Computed values

ωB97X-D3(BJ) gives the prereaction complex for the addition MoO₂Cl₂(g) + NH₃(g) → Mo(NH₂O)(OH)Cl₂(g) (spin singlet) an entropy at 298 K and 1 bar relative to the separated reactants of -143.6 J/(mol K), a Mo-N distance (additional bond between the two reactants) of 2.29 Å, a Mo-N Mayer bond order (additional bond between the two reactants) of 0.44 and a total Hirshfeld charge on the first reactant's atoms of -0.27 e.
ωB97X-D3(BJ) predicts that the pre-reactive complex of the abstraction SiH₂Cl₂ + O → SiHCl₂ + OH in the gas phase (in the S = 1 spin state) has an entropy at 298 K and 1 bar relative to the separated reactants of -93.3 J/(mol K), a total Hirshfeld charge on the first reactant's atoms of -0.04 e and a net spin population on the first reactant's atoms of 0.04.